## AlB2-type hafnium diboride [P6/mmm, #191]
PBEsol, fully quasi-harmonic results
direction-averaged CLTE (PBEsol, full QHA, T = 300 K): 5.0 ppm/K
experiment: linear thermal expansion coefficient = 5.3 10⁻⁶/K (ceramic, mean up to the given temperature)

## iron zinc boride Fe4ZnB4 [P-4m2, #115]
PBEsol results
direction-averaged CLTE (PBEsol, full QHA, T = 300 K): 9.4 ppm/K
absolute ratio of negative- to positive-Grüneisen mode contributions to thermal expansion at 300 K (PBEsol): 0.0 %

## erbium aluminum silicide Er2AlSi2 [Immm, #71]
PBEsol, fully quasi-harmonic results
direction-averaged CLTE (PBEsol, full QHA, T = 300 K): 10.9 ppm/K

## rock-salt lanthanum monotelluride [Fm-3m, #225]
PBEsol results
direction-averaged CLTE (PBEsol, full QHA, T = 300 K): 11.3 ppm/K
absolute ratio of negative- to positive-Grüneisen mode contributions to thermal expansion at 300 K (PBEsol): 4 %
experiment: linear thermal expansion coefficient = 18 10⁻⁶/K (293 to 573 K, X-ray)

## YLaB4C4 [P4/m, #83]
PBEsol results
direction-averaged CLTE (PBEsol, full QHA, T = 300 K): 6.0 ppm/K
magnitude ratio of negative to positive mode contributions to the CTE at 300 K (PBEsol): 0.0 %

## Ba2PbBi2 [Immm]
PBEsol results
direction-averaged CLTE (PBEsol, full QHA, T = 300 K): 18.8 ppm/K
magnitude ratio of negative to positive mode contributions to the CTE at 300 K (PBEsol): 1 %

## thulium palladium silicide TmPd2Si2 [I4/mmm, #139]
PBEsol results
direction-averaged CLTE (PBEsol, full QHA, T = 300 K): 12.0 ppm/K

## Tm-Ir-Hg compound Tm4IrHg3 [P4/mmm, #123]
PBEsol results
direction-averaged CLTE (PBEsol, full QHA, T = 300 K): 17.2 ppm/K
absolute ratio of negative- to positive-Grüneisen mode contributions to thermal expansion at 300 K (PBEsol): 0.0 %

## molybdenum palladium aluminum boride Mo2PdAl2B2 [Cmmm, #65]
PBEsol results
direction-averaged CLTE (PBEsol, full QHA, T = 300 K): 8.6 ppm/K
absolute ratio of negative- to positive-Grüneisen mode contributions to thermal expansion at 300 K (PBEsol): 0.0 %

## U2NiGa6 [Fm-3m]
PBEsol results
direction-averaged CLTE (PBEsol, full QHA, T = 300 K): 12.4 ppm/K
magnitude ratio of negative to positive mode contributions to the CTE at 300 K (PBEsol): 0.0 %

## CaSeO2 [P1]
PBEsol, fully quasi-harmonic results
direction-averaged CLTE (PBEsol, full QHA, T = 300 K): 26.5 ppm/K

## lanthanum sulfide La3S4 [I-43d, #220]
PBEsol results
direction-averaged CLTE (PBEsol, full QHA, T = 300 K): 15.3 ppm/K
magnitude ratio of negative to positive mode contributions to the CTE at 300 K (PBEsol): 0.0 %
experiment: linear thermal expansion coefficient = 11.4 10⁻⁶/K